With DFT (PBEsol), we obtain for MoNi2Cu in P4/mmm, no. 123 (remark: doubtful) a mean Fermi velocity ⟨vF⟩ of 3.521 10⁵ m/s. Calculations on In2SnPb in I-4m2 (+2% uniaxial strain along [010]) with SOGGA (remark: doubtful) yield a mean Fermi velocity ⟨vF⟩ of 9.885 10⁵ m/s and a strain energy of 0.819 meV/atom. With HSE06 hybrid DFT, we obtain for LiYAuGa in F-43m, no. 216 (remark: doubtful) a mean Fermi velocity ⟨vF⟩ of 8.008 10⁵ m/s. Calculations on WTa in Fd-3m, no. 227 with DFT (PBEsol) (remark: doubtful) yield a mean Fermi velocity ⟨vF⟩ of 6.862 10⁵ m/s. With DFT (PBEsol), we obtain for Ir2ZnGe in P4/mmm, no. 123 (remark: doubtful) a mean Fermi velocity ⟨vF⟩ of 3.483 10⁵ m/s. Calculations on Sr2MgCu in P4mm, no. 99 (using the Sr2MgAg cell parameters) with DFT (PBEsol) (remark: doubtful) yield a mean Fermi velocity ⟨vF⟩ of 4.578 10⁵ m/s. With HSE06 hybrid DFT, we obtain for MgScZnPt in P4mm, no. 99 (remark: doubtful) a mean Fermi velocity ⟨vF⟩ of 5.680 10⁵ m/s. With DFT (PBEsol), we obtain for Mg2PdNi in P4/mmm (remark: doubtful) a mean Fermi velocity ⟨vF⟩ of 6.224 10⁵ m/s. With revTPSS, we obtain for RuCuAl2 in R3m, no. 160 (remark: doubtful) a mean Fermi velocity ⟨vF⟩ of 4.728 10⁵ m/s. Calculations on W2CuGa in Pmmm, no. 47 with optPBE-vdW (remark: doubtful) yield a mean Fermi velocity ⟨vF⟩ of 5.215 10⁵ m/s. With WC, we obtain for Ag2SbTe in P-6m2, no. 187 (remark: doubtful) a mean Fermi velocity ⟨vF⟩ of 7.975 10⁵ m/s. Calculations on ScZr2 in I4/mmm, no. 139 with HSE06 hybrid DFT (remark: doubtful) yield a mean Fermi velocity ⟨vF⟩ of 2.537 10⁵ m/s. Calculations on PtCd in P4/nmm with DFT (PBEsol) (remark: doubtful) yield a mean Fermi velocity ⟨vF⟩ of 6.910 10⁵ m/s. With HSE06 hybrid DFT, we obtain for HfNbC2 in R-3m, no. 166 (+1% (11-20) biaxial strain) a mean Fermi velocity ⟨vF⟩ of 7.384 10⁵ m/s. Calculations on ZrInSi2 in P4/mmm, no. 123 with r²SCAN-L (remark: doubtful) yield a mean Fermi velocity ⟨vF⟩ of 6.099 10⁵ m/s. Calculations on InAl2 in R-3m, no. 166 with r²SCAN+SOC (remark: doubtful) yield a mean Fermi velocity ⟨vF⟩ of 11.03 10⁵ m/s. With SCAN, we obtain for Si2Al in P4/mmm, no. 123 (using the Ga2Al cell parameters) (remark: doubtful) a mean Fermi velocity ⟨vF⟩ of 11.21 10⁵ m/s. With HSE06 hybrid DFT, we obtain for Ti2N in P-3m1, no. 164 (using the Hf2N cell parameters) a mean Fermi velocity ⟨vF⟩ of 3.444 10⁵ m/s. With TPSS, we obtain for MoGeO2 in C2/m (-1% biaxial strain in the (010) plane) a mean Fermi velocity ⟨vF⟩ of 6.253 10⁵ m/s. Calculations on In2CuAg in Pm, no. 6 with HSE06 hybrid DFT (remark: doubtful) yield a mean Fermi velocity ⟨vF⟩ of 10.04 10⁵ m/s. With r²SCAN+SOC, we obtain for AgLa2Y in I-4m2, no. 119 (using the MgLa2Y cell parameters) a mean Fermi velocity ⟨vF⟩ of 2.326 10⁵ m/s. With BEEF-vdW, we obtain for Nb2MoZn in P4/mmm, no. 123 (ε_[110] = -2.25%, uniaxial) (remark: doubtful) a mean Fermi velocity ⟨vF⟩ of 4.046 10⁵ m/s. Calculations on Cu2NiPt in P4/mmm, no. 123 (using the Cu2NiCo cell parameters) with r2SCAN meta-GGA yield a mean Fermi velocity ⟨vF⟩ of 3.087 10⁵ m/s and a largest on-site spin moment of 0.000 μB. Calculations on WAg2Cu in P4/mmm with r2SCAN meta-GGA (remark: doubtful) yield a mean Fermi velocity ⟨vF⟩ of 4.477 10⁵ m/s. Calculations on Sn2CuIn in P4/mmm, no. 123 with r2SCAN meta-GGA (remark: doubtful) yield a mean Fermi velocity ⟨vF⟩ of 10.57 10⁵ m/s. With DFT-LDA, we obtain for L10 NiFe in P4/mmm, no. 123 (+0.5% (110) biaxial strain) (remark: doubtful) a mean Fermi velocity ⟨vF⟩ of 4.706 10⁵ m/s. With rev-vdW-DF2, we obtain for AuSnSb2 in Cmmm (at 0.5 GPa) a mean Fermi velocity ⟨vF⟩ of 9.050 10⁵ m/s. With WC, we obtain for SnAs3 in Pmm2, no. 25 (remark: doubtful) a mean Fermi velocity ⟨vF⟩ of 5.842 10⁵ m/s. With HSE06 hybrid DFT, we obtain for Ca2IrB in R3m (remark: doubtful) a mean Fermi velocity ⟨vF⟩ of 4.550 10⁵ m/s. With r2SCAN meta-GGA, we obtain for InGa2Zn in P4/mmm, no. 123 (remark: doubtful) a mean Fermi velocity ⟨vF⟩ of 13.07 10⁵ m/s. Calculations on TaNi2Al in P4/mmm with DFT-LDA (remark: doubtful) yield a mean Fermi velocity ⟨vF⟩ of 4.387 10⁵ m/s. Calculations on TaMoCo2 in Pmmm, no. 47 with MS2 (remark: doubtful) yield a mean Fermi velocity ⟨vF⟩ of 3.874 10⁵ m/s.